Relaxed structures from a DFT study of Ga on Si's site at the threading edge (a-type) dislocation in SiC (P63mc)

They can include metastable forms and reference structures, such as a clean host or a free molecule. Learned potentials proposed many of the starting structures, and made any amorphous part.

The defect in the perfect supercell (C240GaSi239, charge +1), relaxed in r2SCAN:
480
Lattice="15.3883 -15.992 0 15.3883 15.992 0 0 0 10.0766" pbc="T T T"
Ga 15.387 -15.973 0.017
Si 12.305 -10.654 0.001
Si 18.469 -10.654 0.001
Si 10.77 -7.992 -0.001
Si 20.004 -7.992 -0.001
Si 24.604 0.003 -0.001
Si 23.076 2.667 -0.001
Si 26.152 2.668 -0.001
Si 6.157 5.333 -0.001
Si 18.464 5.334 -0.001
Si 21.541 5.333 -0.001
Si 24.617 5.334 -0.001
Si 10.768 7.998 -0.001
Si 13.848 8.001 0
Si 16.927 8.001 0
Si 20.007 7.998 -0.001
Si 12.301 10.662 0.001
Si 15.388 10.668 0.001
Si 18.474 10.662 0.001
Si 13.846 13.331 -0.001
C 13.848 -13.33 1.888
C 16.927 -13.329 1.888
C 12.307 -10.661 1.888
C 15.387 -10.664 1.886
C 18.467 -10.661 1.888
C 7.693 -7.995 1.887
C 10.771 -7.996 1.887
C 13.848 -7.998 1.887
C 16.926 -7.998 1.887
C 20.004 -7.996 1.887
C 6.157 -5.329 1.886
C 9.234 -5.33 1.886
C 12.311 -5.331 1.887
C 15.387 -5.332 1.887
C 18.464 -5.331 1.887
C 21.541 -5.33 1.887
C 24.618 -5.329 1.886
C 4.62 -2.664 1.884
C 7.697 -2.665 1.886
C 10.774 -2.665 1.886
C 13.85 -2.665 1.886
C 16.925 -2.665 1.887
C 20.001 -2.665 1.887
C 23.077 -2.665 1.887
C 26.155 -2.664 1.885
C 3.081 0.001 1.886
C 6.162 0.001 1.886
C 9.237 0.001 1.886
C 12.312 0.001 1.886
C 15.387 0.001 1.887
C 18.462 0.001 1.887
C 21.537 0.001 1.887
C 24.612 0.001 1.887
C 27.694 0.001 1.887
C 4.62 2.666 1.887
C 7.698 2.666 1.886
C 10.774 2.667 1.886
C 13.85 2.667 1.886
C 16.925 2.667 1.887
C 20.001 2.667 1.887
C 23.077 2.666 1.887
C 26.155 2.666 1.888
C 6.157 5.332 1.887
C 9.234 5.332 1.887
C 12.311 5.333 1.887
C 15.387 5.334 1.887
C 18.464 5.333 1.887
C 21.541 5.332 1.887
C 24.618 5.332 1.887
C 7.693 7.997 1.887
C 10.771 7.998 1.887
C 13.848 7.999 1.887
C 16.926 7.999 1.887
C 20.004 7.998 1.887
C 12.307 10.663 1.887
C 15.387 10.665 1.887
C 18.468 10.663 1.887
C 13.847 13.331 1.888
C 16.928 13.33 1.888
C -0.001 -0.002 1.997
Si 15.387 -14.219 2.538
Si 13.847 -11.551 2.519
Si 16.927 -11.551 2.518
Si 9.231 -8.883 2.519
Si 12.309 -8.883 2.52
Si 15.387 -8.885 2.519
Si 18.465 -8.883 2.52
Si 21.543 -8.883 2.519
Si 7.695 -6.217 2.518
Si 10.772 -6.218 2.519
Si 13.849 -6.219 2.519
Si 16.925 -6.219 2.519
Si 20.003 -6.218 2.519
Si 23.08 -6.217 2.518
Si 6.158 -3.551 2.517
Si 9.235 -3.552 2.518
Si 12.311 -3.553 2.518
Si 15.387 -3.553 2.518
Si 18.463 -3.553 2.518
Si 21.539 -3.552 2.518
Si 24.617 -3.551 2.518
Si 1.536 -0.879 2.536
Si 4.62 -0.885 2.516
Si 7.699 -0.887 2.518
Si 10.775 -0.887 2.518
Si 13.85 -0.887 2.518
Si 16.925 -0.887 2.518
Si 20 -0.887 2.519
Si 23.076 -0.887 2.519
Si 26.155 -0.884 2.517
Si 29.238 -0.878 2.536
Si 3.079 1.777 2.519
Si 6.159 1.778 2.518
Si 9.236 1.778 2.518
Si 12.312 1.778 2.518
Si 15.387 1.779 2.518
Si 18.463 1.778 2.518
Si 21.539 1.778 2.519
Si 24.616 1.778 2.519
Si 27.695 1.777 2.519
Si 4.618 4.443 2.519
Si 7.696 4.443 2.518
Si 10.773 4.444 2.518
Si 13.849 4.445 2.518
Si 16.926 4.445 2.518
Si 20.002 4.444 2.518
Si 23.079 4.443 2.519
Si 26.156 4.443 2.519
Si 9.232 7.109 2.518
Si 12.31 7.111 2.518
Si 15.387 7.111 2.518
Si 18.465 7.111 2.518
Si 21.543 7.109 2.519
Si 10.768 9.776 2.519
Si 13.848 9.778 2.518
Si 16.927 9.778 2.518
Si 20.006 9.776 2.519
Si 12.308 12.444 2.517
Si 15.387 12.447 2.518
Si 18.467 12.444 2.516
C 15.388 -14.203 4.43
C 13.847 -11.547 4.411
C 16.928 -11.547 4.411
C 9.232 -8.884 4.413
C 12.309 -8.884 4.413
C 15.387 -8.886 4.412
C 18.466 -8.884 4.413
C 21.543 -8.884 4.412
C 7.695 -6.219 4.412
C 10.772 -6.22 4.412
C 13.849 -6.221 4.412
C 16.926 -6.221 4.412
C 20.003 -6.22 4.412
C 23.08 -6.219 4.412
C 6.159 -3.554 4.411
C 9.235 -3.554 4.412
C 12.311 -3.555 4.412
C 15.387 -3.555 4.412
C 18.463 -3.555 4.412
C 21.54 -3.554 4.412
C 24.616 -3.553 4.412
C 1.55 -0.891 4.429
C 4.624 -0.889 4.409
C 7.699 -0.889 4.412
C 10.774 -0.889 4.412
C 13.85 -0.889 4.412
C 16.925 -0.889 4.412
C 20 -0.889 4.412
C 23.076 -0.889 4.412
C 26.151 -0.888 4.409
C 29.225 -0.891 4.429
C 3.08 1.777 4.413
C 6.158 1.777 4.412
C 9.235 1.777 4.412
C 12.312 1.777 4.412
C 15.387 1.777 4.412
C 18.463 1.777 4.412
C 21.539 1.777 4.413
C 24.616 1.777 4.413
C 27.695 1.777 4.413
C 4.618 4.442 4.413
C 7.695 4.443 4.412
C 10.773 4.443 4.412
C 13.849 4.444 4.412
C 16.926 4.444 4.412
C 20.002 4.443 4.412
C 23.079 4.443 4.413
C 26.157 4.442 4.413
C 9.232 7.108 4.412
C 12.31 7.11 4.412
C 15.387 7.11 4.412
C 18.465 7.109 4.412
C 21.543 7.108 4.412
C 10.769 9.774 4.412
C 13.848 9.776 4.412
C 16.927 9.776 4.412
C 20.006 9.773 4.412
C 12.304 12.438 4.41
C 15.387 12.442 4.412
C 18.471 12.438 4.409
Si 13.847 -13.326 5.041
Si 16.928 -13.326 5.041
Si 12.308 -10.663 5.038
Si 15.387 -10.665 5.038
Si 18.467 -10.663 5.038
Si 7.692 -7.996 5.037
Si 10.77 -7.997 5.037
Si 13.848 -7.999 5.038
Si 16.927 -7.999 5.038
Si 20.005 -7.997 5.037
Si 6.156 -5.33 5.036
Si 9.233 -5.331 5.037
Si 12.31 -5.332 5.037
Si 15.387 -5.333 5.037
Si 18.464 -5.332 5.037
Si 21.542 -5.331 5.037
Si 24.619 -5.33 5.036
Si 4.619 -2.665 5.034
Si 7.697 -2.666 5.036
Si 10.773 -2.666 5.037
Si 13.849 -2.666 5.037
Si 16.925 -2.666 5.037
Si 20.001 -2.666 5.037
Si 23.078 -2.666 5.037
Si 26.155 -2.665 5.035
Si 3.084 -0.004 5.039
Si 6.16 -0.001 5.035
Si 9.236 0 5.036
Si 12.312 0 5.036
Si 15.387 0 5.037
Si 18.463 0 5.037
Si 21.538 0 5.037
Si 24.615 -0.001 5.036
Si 27.69 -0.004 5.04
Si 4.618 2.663 5.038
Si 7.696 2.665 5.037
Si 10.773 2.666 5.036
Si 13.85 2.666 5.036
Si 16.925 2.666 5.036
Si 20.001 2.666 5.037
Si 23.078 2.665 5.037
Si 26.157 2.663 5.039
Si 6.157 5.33 5.037
Si 9.234 5.331 5.036
Si 12.311 5.332 5.036
Si 15.387 5.332 5.036
Si 18.464 5.332 5.036
Si 21.541 5.331 5.037
Si 24.618 5.33 5.037
Si 7.694 7.996 5.037
Si 10.771 7.997 5.036
Si 13.849 7.999 5.035
Si 16.926 7.999 5.035
Si 20.004 7.997 5.036
Si 12.308 10.663 5.035
Si 15.387 10.666 5.035
Si 18.467 10.663 5.035
Si 13.843 13.326 5.037
Si 16.932 13.326 5.036
Si 15.387 15.99 5.043
C 15.387 -15.989 6.935
C 13.844 -13.319 6.921
C 16.931 -13.319 6.921
C 12.307 -10.66 6.925
C 15.387 -10.662 6.926
C 18.467 -10.66 6.925
C 7.693 -7.995 6.925
C 10.771 -7.996 6.925
C 13.849 -7.997 6.926
C 16.926 -7.997 6.926
C 20.004 -7.995 6.925
C 6.157 -5.33 6.924
C 9.234 -5.33 6.925
C 12.311 -5.331 6.925
C 15.387 -5.332 6.925
C 18.464 -5.331 6.925
C 21.541 -5.33 6.925
C 24.617 -5.33 6.925
C 4.622 -2.665 6.923
C 7.698 -2.665 6.924
C 10.774 -2.665 6.925
C 13.85 -2.666 6.925
C 16.925 -2.666 6.925
C 20.001 -2.665 6.925
C 23.077 -2.665 6.925
C 26.153 -2.665 6.923
C 3.09 0 6.918
C 6.163 0.001 6.923
C 9.238 0.001 6.924
C 12.312 0.001 6.925
C 15.387 0.001 6.925
C 18.462 0.001 6.925
C 21.537 0.001 6.925
C 24.612 0.001 6.924
C 27.684 0 6.919
C 4.62 2.666 6.926
C 7.697 2.666 6.925
C 10.774 2.667 6.925
C 13.85 2.667 6.925
C 16.925 2.667 6.925
C 20.001 2.667 6.925
C 23.077 2.666 6.925
C 26.155 2.666 6.927
C 6.157 5.332 6.925
C 9.234 5.332 6.925
C 12.311 5.333 6.924
C 15.387 5.333 6.924
C 18.464 5.333 6.925
C 21.541 5.332 6.925
C 24.618 5.331 6.926
C 7.693 7.997 6.925
C 10.77 7.998 6.924
C 13.848 7.999 6.924
C 16.926 7.999 6.924
C 20.005 7.997 6.924
C 12.306 10.662 6.923
C 15.387 10.664 6.925
C 18.468 10.662 6.923
C 13.84 13.323 6.917
C 16.935 13.323 6.917
Si 12.305 -12.44 7.561
Si 15.387 -12.445 7.559
Si 18.47 -12.44 7.561
Si 10.768 -9.773 7.558
Si 13.847 -9.776 7.558
Si 16.927 -9.776 7.558
Si 20.007 -9.773 7.557
Si 9.232 -7.107 7.557
Si 12.309 -7.109 7.557
Si 15.387 -7.109 7.557
Si 18.465 -7.109 7.557
Si 21.543 -7.107 7.557
Si 4.618 -4.442 7.556
Si 7.695 -4.442 7.556
Si 10.772 -4.442 7.556
Si 13.849 -4.443 7.557
Si 16.925 -4.443 7.557
Si 20.002 -4.442 7.557
Si 23.079 -4.442 7.556
Si 26.157 -4.442 7.556
Si 3.08 -1.777 7.554
Si 6.16 -1.777 7.556
Si 9.236 -1.777 7.556
Si 12.312 -1.777 7.556
Si 15.387 -1.777 7.556
Si 18.463 -1.777 7.556
Si 21.539 -1.777 7.556
Si 24.615 -1.777 7.556
Si 27.694 -1.777 7.554
Si 1.556 0.888 7.562
Si 4.625 0.886 7.56
Si 7.7 0.888 7.556
Si 10.775 0.889 7.556
Si 13.85 0.889 7.556
Si 16.925 0.889 7.556
Si 20 0.889 7.556
Si 23.075 0.888 7.557
Si 26.15 0.886 7.56
Si 29.219 0.888 7.562
Si 6.159 3.553 7.557
Si 9.236 3.554 7.556
Si 12.312 3.555 7.556
Si 15.387 3.555 7.556
Si 18.463 3.555 7.556
Si 21.539 3.554 7.557
Si 24.616 3.553 7.558
Si 7.695 6.219 7.556
Si 10.772 6.22 7.556
Si 13.849 6.221 7.556
Si 16.925 6.221 7.556
Si 20.002 6.22 7.556
Si 23.079 6.219 7.557
Si 9.232 8.885 7.556
Si 12.309 8.885 7.556
Si 15.387 8.886 7.556
Si 18.466 8.885 7.556
Si 21.543 8.885 7.556
Si 13.846 11.549 7.557
Si 16.929 11.549 7.557
Si 15.387 14.197 7.556
C 4.62 -4.441 9.449
C 7.697 -4.441 9.45
C 26.155 -4.44 9.45
C 3.083 -1.774 9.447
C 6.162 -1.776 9.449
C 9.237 -1.775 9.45
C 24.613 -1.775 9.45
C 27.692 -1.773 9.447
C 1.633 0.934 9.413
C 7.707 0.891 9.45
C 10.777 0.891 9.45
C 29.142 0.934 9.414
C 12.312 3.557 9.45
C 10.772 6.221 9.45
C 13.849 6.223 9.45
C 16.926 6.223 9.45
C 12.307 8.884 9.449
C 15.387 8.887 9.45
C 18.468 8.883 9.449
C 16.936 11.538 9.45
C 15.388 14.107 9.408
C 12.298 -12.424 9.453
C 15.387 -12.442 9.451
C 18.477 -12.425 9.453
C 10.766 -9.768 9.451
C 13.848 -9.773 9.451
C 16.927 -9.773 9.451
C 20.008 -9.768 9.451
C 9.232 -7.106 9.45
C 12.31 -7.107 9.451
C 15.387 -7.107 9.451
C 18.465 -7.107 9.451
C 21.543 -7.105 9.451
C 10.773 -4.441 9.45
C 13.849 -4.442 9.451
C 16.925 -4.442 9.451
C 20.002 -4.441 9.451
C 23.078 -4.441 9.45
C 12.312 -1.775 9.45
C 15.387 -1.775 9.45
C 18.462 -1.775 9.451
C 21.538 -1.775 9.451
C 4.645 0.889 9.452
C 13.85 0.891 9.45
C 16.924 0.891 9.45
C 19.997 0.891 9.45
C 23.068 0.89 9.45
C 26.13 0.889 9.453
C 6.162 3.557 9.451
C 9.237 3.557 9.45
C 15.387 3.558 9.45
C 18.463 3.557 9.45
C 21.538 3.556 9.451
C 24.613 3.557 9.451
C 7.696 6.222 9.45
C 20.003 6.221 9.45
C 23.079 6.222 9.451
C 9.231 8.887 9.45
C 21.544 8.887 9.45
C 13.839 11.538 9.45
Si 13.838 -13.325 10.074
Si 16.936 -13.325 10.074
Si 15.387 -10.664 10.075
Si 7.694 -7.993 10.075
Si 13.849 -7.995 10.075
Si 16.925 -7.995 10.075
Si 23.081 -7.993 10.075
Si 6.159 -5.327 10.075
Si 9.235 -5.328 10.075
Si 12.311 -5.329 10.075
Si 15.387 -5.329 10.075
Si 18.463 -5.329 10.075
Si 21.54 -5.328 10.075
Si 24.616 -5.327 10.075
Si 4.62 -2.659 10.074
Si 7.699 -2.663 10.074
Si 10.774 -2.663 10.075
Si 13.85 -2.663 10.075
Si 16.925 -2.663 10.075
Si 20 -2.663 10.075
Si 23.076 -2.663 10.075
Si 26.154 -2.659 10.074
Si 3.093 0.016 10.071
Si 6.17 0.003 10.075
Si 9.241 0.002 10.075
Si 12.313 0.003 10.075
Si 15.387 0.003 10.075
Si 18.461 0.003 10.075
Si 21.534 0.002 10.075
Si 27.682 0.017 10.071
Si 4.623 2.668 10.075
Si 7.699 2.667 10.075
Si 10.774 2.668 10.075
Si 13.85 2.669 10.075
Si 16.925 2.669 10.075
Si 20 2.668 10.075
Si 9.233 5.333 10.075
Si 12.311 5.334 10.075
Si 15.387 5.335 10.075
Si 16.929 13.33 10.075

The defect in the perfect supercell (C240GaSi239, charge +2, net moment 1 μB), relaxed in r2SCAN:
480
Lattice="15.3883 -15.992 0 15.3883 15.992 0 0 0 10.0766" pbc="T T T"
Si 12.308 -10.648 0
Si 18.467 -10.648 0.001
Si 7.695 -7.993 -0.001
Si 10.771 -7.989 -0.001
Si 20.004 -7.989 -0.001
Si 23.08 -7.993 -0.001
Si 6.157 -5.329 -0.001
Si 9.233 -5.327 -0.001
Si 7.695 -2.664 -0.001
Si 3.083 0.005 0
Si 6.163 -0.001 0.001
Si 9.236 0.001 0
Si 12.311 0.003 -0.001
Si 15.387 0.003 -0.001
Si 18.464 0.002 -0.001
Si 21.539 0.001 -0.001
Si 24.612 0 0.001
Si 4.617 2.67 0.001
Si 7.695 2.668 0
Si 10.772 2.667 0
Si 13.849 2.667 -0.001
Si 16.926 2.667 -0.001
Si 20.003 2.667 0
Si 23.08 2.667 0
Si 26.158 2.67 0
Si 6.155 5.335 0
Si 9.231 5.332 0
Si 12.309 5.332 0
Si 15.388 5.331 0
Si 18.466 5.332 0
Si 21.544 5.332 0
Si 24.62 5.335 0
Si 10.768 7.995 0
Si 13.848 7.995 0
Si 16.928 7.995 0
Si 20.007 7.995 0
Si 12.303 10.655 0.001
Si 15.388 10.659 0.001
Si 18.472 10.655 0.001
Ga 15.385 15.99 0.019
C 13.85 -13.325 1.887
C 16.926 -13.324 1.888
C 12.309 -10.657 1.886
C 15.388 -10.658 1.885
C 18.466 -10.656 1.887
C 7.693 -7.995 1.887
C 10.771 -7.994 1.887
C 13.849 -7.993 1.886
C 16.926 -7.993 1.886
C 20.005 -7.993 1.887
C 6.155 -5.33 1.887
C 9.232 -5.329 1.887
C 12.31 -5.329 1.887
C 15.387 -5.328 1.886
C 18.465 -5.329 1.887
C 21.543 -5.329 1.887
C 24.62 -5.33 1.886
C 4.615 -2.665 1.885
C 7.693 -2.664 1.887
C 10.771 -2.664 1.887
C 13.848 -2.664 1.887
C 16.926 -2.664 1.887
C 20.004 -2.664 1.887
C 23.082 -2.664 1.886
C 26.16 -2.665 1.885
C 3.076 0.001 1.888
C 6.156 0.001 1.887
C 9.233 0.001 1.887
C 12.31 0.001 1.887
C 15.387 0.001 1.887
C 18.465 0.001 1.887
C 21.542 0.001 1.887
C 24.619 0.001 1.887
C 27.7 0.001 1.887
C 4.616 2.667 1.887
C 7.694 2.667 1.887
C 10.771 2.666 1.887
C 13.849 2.666 1.887
C 16.926 2.666 1.887
C 20.004 2.666 1.887
C 23.081 2.666 1.887
C 26.159 2.667 1.887
C 6.155 5.333 1.887
C 9.232 5.331 1.887
C 12.31 5.331 1.887
C 15.387 5.33 1.887
C 18.465 5.331 1.887
C 21.543 5.331 1.887
C 24.62 5.332 1.887
C 7.694 7.997 1.887
C 10.771 7.995 1.887
C 13.848 7.995 1.887
C 16.926 7.995 1.887
C 20.004 7.995 1.887
C 12.309 10.659 1.887
C 15.387 10.66 1.887
C 18.466 10.659 1.887
C 13.849 13.327 1.887
C 16.926 13.327 1.888
C 0.001 0.002 1.994
Si 15.387 -14.217 2.537
Si 13.848 -11.546 2.517
Si 16.926 -11.545 2.518
Si 9.232 -8.881 2.519
Si 12.31 -8.879 2.519
Si 15.387 -8.879 2.518
Si 18.465 -8.879 2.519
Si 21.542 -8.881 2.519
Si 7.694 -6.217 2.519
Si 10.771 -6.215 2.519
Si 13.849 -6.215 2.519
Si 16.926 -6.215 2.519
Si 20.003 -6.215 2.519
Si 23.08 -6.217 2.519
Si 6.156 -3.553 2.518
Si 9.233 -3.551 2.519
Si 12.31 -3.55 2.519
Si 15.387 -3.55 2.519
Si 18.464 -3.551 2.519
Si 21.541 -3.552 2.519
Si 24.619 -3.553 2.518
Si 1.534 -0.886 2.538
Si 4.616 -0.887 2.518
Si 7.696 -0.887 2.52
Si 10.772 -0.886 2.519
Si 13.849 -0.886 2.519
Si 16.926 -0.886 2.519
Si 20.003 -0.886 2.519
Si 23.079 -0.887 2.519
Si 26.159 -0.887 2.517
Si 29.241 -0.886 2.537
Si 3.076 1.779 2.519
Si 6.155 1.779 2.519
Si 9.233 1.779 2.519
Si 12.31 1.779 2.519
Si 15.387 1.779 2.519
Si 18.465 1.779 2.519
Si 21.542 1.779 2.519
Si 24.619 1.779 2.519
Si 27.699 1.779 2.518
Si 4.616 4.446 2.519
Si 7.694 4.444 2.519
Si 10.771 4.443 2.519
Si 13.849 4.443 2.519
Si 16.926 4.443 2.519
Si 20.004 4.443 2.519
Si 23.081 4.444 2.519
Si 26.159 4.446 2.519
Si 9.231 7.109 2.519
Si 12.309 7.108 2.519
Si 15.387 7.107 2.519
Si 18.465 7.108 2.519
Si 21.544 7.108 2.519
Si 10.769 9.773 2.519
Si 13.848 9.772 2.519
Si 16.927 9.772 2.519
Si 20.006 9.773 2.52
Si 12.309 12.438 2.518
Si 15.387 12.439 2.519
Si 18.466 12.438 2.518
C 15.388 -14.203 4.428
C 13.848 -11.543 4.409
C 16.927 -11.543 4.409
C 9.232 -8.883 4.412
C 12.309 -8.88 4.412
C 15.388 -8.88 4.411
C 18.466 -8.881 4.412
C 21.543 -8.883 4.412
C 7.694 -6.219 4.412
C 10.771 -6.217 4.412
C 13.849 -6.217 4.412
C 16.927 -6.216 4.412
C 20.004 -6.217 4.412
C 23.081 -6.218 4.412
C 6.156 -3.554 4.412
C 9.233 -3.553 4.412
C 12.31 -3.552 4.412
C 15.387 -3.552 4.412
C 18.465 -3.552 4.412
C 21.543 -3.553 4.412
C 24.619 -3.554 4.411
C 1.548 -0.894 4.429
C 4.62 -0.89 4.41
C 7.695 -0.888 4.412
C 10.772 -0.888 4.412
C 13.849 -0.888 4.412
C 16.926 -0.887 4.412
C 20.003 -0.888 4.412
C 23.08 -0.888 4.412
C 26.155 -0.889 4.409
C 29.227 -0.894 4.428
C 3.077 1.778 4.412
C 6.155 1.778 4.412
C 9.232 1.777 4.412
C 12.31 1.777 4.413
C 15.387 1.777 4.413
C 18.465 1.777 4.413
C 21.543 1.778 4.412
C 24.62 1.778 4.412
C 27.698 1.778 4.412
C 4.616 4.444 4.412
C 7.693 4.443 4.412
C 10.771 4.442 4.412
C 13.849 4.442 4.413
C 16.926 4.442 4.413
C 20.004 4.442 4.413
C 23.082 4.443 4.412
C 26.159 4.444 4.412
C 9.232 7.108 4.412
C 12.31 7.107 4.412
C 15.388 7.107 4.413
C 18.465 7.107 4.413
C 21.543 7.108 4.412
C 10.77 9.772 4.412
C 13.849 9.772 4.412
C 16.927 9.772 4.413
C 20.005 9.771 4.412
C 12.306 12.435 4.409
C 15.388 12.437 4.412
C 18.468 12.435 4.41
Si 13.848 -13.321 5.037
Si 16.926 -13.321 5.038
Si 12.309 -10.659 5.036
Si 15.387 -10.659 5.035
Si 18.466 -10.659 5.036
Si 7.692 -7.996 5.037
Si 10.77 -7.994 5.037
Si 13.848 -7.994 5.037
Si 16.927 -7.994 5.037
Si 20.005 -7.995 5.037
Si 6.154 -5.332 5.037
Si 9.232 -5.33 5.037
Si 12.309 -5.329 5.037
Si 15.387 -5.329 5.037
Si 18.465 -5.329 5.037
Si 21.543 -5.33 5.037
Si 24.621 -5.332 5.037
Si 4.616 -2.667 5.036
Si 7.694 -2.665 5.037
Si 10.771 -2.665 5.037
Si 13.849 -2.665 5.037
Si 16.926 -2.665 5.037
Si 20.004 -2.665 5.037
Si 23.081 -2.665 5.037
Si 26.159 -2.666 5.036
Si -0.001 0 5.041
Si 3.08 -0.002 5.038
Si 6.156 0 5.037
Si 9.233 0 5.037
Si 12.31 0 5.037
Si 15.388 0 5.037
Si 18.465 0 5.037
Si 21.541 0 5.037
Si 24.619 0 5.036
Si 27.694 -0.002 5.037
Si 4.615 2.665 5.037
Si 7.694 2.665 5.037
Si 10.772 2.665 5.037
Si 13.849 2.665 5.037
Si 16.926 2.665 5.037
Si 20.003 2.665 5.037
Si 23.081 2.665 5.037
Si 26.16 2.665 5.037
Si 6.155 5.331 5.037
Si 9.233 5.33 5.037
Si 12.31 5.329 5.037
Si 15.387 5.329 5.037
Si 18.465 5.329 5.037
Si 21.542 5.33 5.037
Si 24.62 5.331 5.037
Si 7.694 7.996 5.037
Si 10.771 7.994 5.037
Si 13.849 7.994 5.037
Si 16.926 7.994 5.037
Si 20.003 7.994 5.037
Si 12.309 10.659 5.036
Si 15.387 10.66 5.037
Si 18.465 10.658 5.037
Si 13.845 13.323 5.038
Si 16.93 13.323 5.039
C 13.846 -13.315 6.917
C 16.929 -13.315 6.918
C 12.309 -10.655 6.923
C 15.387 -10.656 6.923
C 18.466 -10.656 6.924
C 7.694 -7.995 6.925
C 10.771 -7.992 6.925
C 13.848 -7.992 6.924
C 16.926 -7.992 6.925
C 20.004 -7.992 6.925
C 6.155 -5.33 6.925
C 9.232 -5.329 6.925
C 12.31 -5.328 6.925
C 15.387 -5.328 6.925
C 18.465 -5.328 6.925
C 21.543 -5.329 6.925
C 24.619 -5.33 6.925
C 4.617 -2.666 6.924
C 7.694 -2.665 6.925
C 10.771 -2.664 6.925
C 13.849 -2.663 6.925
C 16.926 -2.663 6.925
C 20.004 -2.664 6.925
C 23.081 -2.664 6.925
C 26.157 -2.666 6.923
C -0.002 0.001 6.934
C 3.086 -0.001 6.919
C 6.157 0.001 6.924
C 9.233 0.001 6.925
C 12.31 0.001 6.925
C 15.387 0.001 6.925
C 18.465 0.001 6.925
C 21.541 0.001 6.925
C 24.617 0.001 6.924
C 27.689 -0.001 6.917
C 4.617 2.668 6.925
C 7.694 2.667 6.925
C 10.771 2.666 6.925
C 13.849 2.666 6.925
C 16.926 2.666 6.925
C 20.004 2.666 6.925
C 23.081 2.667 6.925
C 26.158 2.668 6.925
C 6.155 5.333 6.925
C 9.232 5.331 6.925
C 12.31 5.331 6.925
C 15.387 5.33 6.925
C 18.465 5.331 6.925
C 21.543 5.331 6.925
C 24.62 5.333 6.925
C 7.693 7.997 6.925
C 10.77 7.995 6.925
C 13.848 7.995 6.925
C 16.927 7.995 6.925
C 20.005 7.995 6.925
C 12.308 10.659 6.924
C 15.388 10.66 6.926
C 18.467 10.659 6.924
C 13.842 13.32 6.918
C 16.933 13.319 6.919
Si 12.306 -12.433 7.558
Si 15.387 -12.435 7.555
Si 18.468 -12.433 7.559
Si 10.768 -9.77 7.556
Si 13.847 -9.769 7.556
Si 16.927 -9.77 7.556
Si 20.006 -9.77 7.557
Si 9.231 -7.106 7.557
Si 12.309 -7.105 7.557
Si 15.387 -7.105 7.557
Si 18.466 -7.105 7.557
Si 21.544 -7.106 7.557
Si 4.616 -4.444 7.557
Si 7.693 -4.442 7.557
Si 10.771 -4.441 7.557
Si 13.849 -4.441 7.557
Si 16.926 -4.441 7.557
Si 20.004 -4.441 7.557
Si 23.081 -4.442 7.557
Si 26.159 -4.444 7.556
Si 3.076 -1.778 7.556
Si 6.155 -1.777 7.557
Si 9.233 -1.776 7.557
Si 12.31 -1.776 7.557
Si 15.387 -1.776 7.557
Si 18.465 -1.776 7.557
Si 21.542 -1.776 7.557
Si 24.619 -1.777 7.556
Si 27.698 -1.777 7.555
Si 1.551 0.899 7.557
Si 4.619 0.89 7.559
Si 7.696 0.889 7.557
Si 10.772 0.889 7.557
Si 13.849 0.888 7.557
Si 16.926 0.889 7.557
Si 20.002 0.889 7.557
Si 23.079 0.89 7.556
Si 26.155 0.89 7.558
Si 29.221 0.899 7.556
Si 6.156 3.555 7.557
Si 9.233 3.554 7.557
Si 12.31 3.553 7.557
Si 15.387 3.553 7.557
Si 18.464 3.553 7.557
Si 21.541 3.554 7.557
Si 24.618 3.555 7.557
Si 7.695 6.219 7.557
Si 10.771 6.217 7.557
Si 13.849 6.217 7.557
Si 16.926 6.217 7.557
Si 20.003 6.217 7.557
Si 23.08 6.219 7.557
Si 9.233 8.883 7.557
Si 12.31 8.881 7.557
Si 15.387 8.881 7.557
Si 18.465 8.88 7.557
Si 21.542 8.883 7.557
Si 13.847 11.544 7.559
Si 16.928 11.544 7.56
Si 15.387 14.198 7.559
C 15.388 -12.433 9.447
C 10.768 -9.766 9.45
C 13.848 -9.767 9.45
C 16.927 -9.767 9.45
C 20.007 -9.765 9.45
C 26.158 -4.443 9.45
C 3.077 -1.777 9.448
C 24.619 -1.777 9.45
C 27.698 -1.777 9.447
C 1.63 0.946 9.409
C 23.076 0.89 9.45
C 29.148 0.945 9.408
C 24.618 3.557 9.45
C 12.307 8.879 9.45
C 15.388 14.112 9.411
C 12.3 -12.419 9.45
C 18.476 -12.419 9.45
C 9.232 -7.105 9.45
C 12.31 -7.104 9.45
C 15.388 -7.103 9.45
C 18.465 -7.104 9.45
C 21.544 -7.105 9.45
C 4.618 -4.443 9.45
C 7.694 -4.441 9.45
C 10.771 -4.44 9.451
C 13.849 -4.439 9.451
C 16.926 -4.439 9.451
C 20.004 -4.44 9.45
C 23.081 -4.441 9.45
C 6.157 -1.776 9.45
C 9.233 -1.775 9.451
C 12.31 -1.775 9.451
C 15.387 -1.775 9.451
C 18.465 -1.775 9.451
C 21.542 -1.776 9.45
C 4.634 0.891 9.451
C 7.699 0.891 9.45
C 10.773 0.89 9.451
C 13.849 0.89 9.451
C 16.926 0.89 9.451
C 20.003 0.89 9.45
C 26.142 0.891 9.45
C 6.158 3.558 9.45
C 9.233 3.555 9.45
C 12.31 3.555 9.451
C 15.388 3.554 9.451
C 18.465 3.554 9.451
C 21.542 3.555 9.45
C 7.694 6.221 9.45
C 10.771 6.218 9.45
C 13.849 6.218 9.45
C 16.927 6.218 9.45
C 20.005 6.218 9.45
C 23.081 6.221 9.45
C 9.232 8.885 9.45
C 15.388 8.881 9.45
C 18.468 8.879 9.45
C 21.544 8.885 9.451
C 13.84 11.533 9.451
C 16.936 11.532 9.451
Si 13.841 -13.318 10.075
Si 16.933 -13.318 10.075
Si 15.387 -10.655 10.075
Si 13.849 -7.989 10.075
Si 16.926 -7.989 10.075
Si 12.31 -5.326 10.075
Si 15.387 -5.325 10.075
Si 18.464 -5.326 10.075
Si 21.541 -5.327 10.075
Si 24.618 -5.329 10.075
Si 4.616 -2.664 10.075
Si 10.772 -2.662 10.075
Si 13.849 -2.662 10.075
Si 16.926 -2.662 10.075
Si 20.003 -2.663 10.075
Si 23.079 -2.664 10.075
Si 26.159 -2.664 10.074
Si 27.692 0.006 10.075
Si 13.85 13.317 10.074
Si 16.924 13.317 10.075
